First-principles data

Within DFT-PBEsol, the (010) facet of orthorhombic Co3NiCu3 intermetallic (Imm2, No. 44) (film 3.5 angstroms in thickness) is found to have an average nearest-neighbor distance of 2.377 Å, a vertical distance between the film's topmost and bottommost nuclei of 1.971 Å and a minimum nearest-neighbour distance of 2.316 Å.

Within DFT (r2SCAN), a (110)-oriented FeB-type ZrSi surface (film 5.0 angstroms in thickness) is found to have an average nearest-neighbor distance of 2.557 Å, a vertical distance between the film's topmost and bottommost nuclei of 4.806 Å and a minimum nearest-neighbour distance of 2.356 Å.

a (010)-oriented monoclinic Ga2PSb surface (C2/m, No. 12) (film 7.3 angstroms in thickness) was studied in DFT-PBEsol, where its average nearest-neighbor distance equals 2.526 Å, its vertical distance between the film's topmost and bottommost nuclei equals 5.602 Å and its minimum nearest-neighbour distance equals 2.403 Å.

The (100) facet of tetragonal CaGe3 (calcium germanide) (I4/mmm, No. 139) (film 7.6 angstroms in thickness) was studied in DFT (r2SCAN), where its average nearest-neighbor distance equals 2.663 Å, its vertical distance between the film's topmost and bottommost nuclei equals 6.725 Å and its minimum nearest-neighbour distance equals 2.493 Å.